With r²SCAN+rVV10, we obtain for the band of the Si-O stretch of O bonded to Ir and Si (one mode per cell) at the reacting site after the step O-H* + Ir(MeCp)(chd) → O-Ir(chd)* + MeCpH (chd = 1,3-cyclohexadiene) on OH-terminated α-cristobalite SiO2(101) with 4.9 single Si-OH groups per nm² (slab model with a cell area of 1.6 nm²) (remark: not checked against measurements; the product may have lower forms) an infrared intensity per cell for polarization perpendicular to the surface of 250 km/mol.